L12 AuNi3 / DFT-PBEsol / mass per unit volume 12.85 g/cm³ / mean NN distance 2.573 Å / a 3.639 Å / avg. NN distance at the Ni site (12 neighbors) 2.573 Å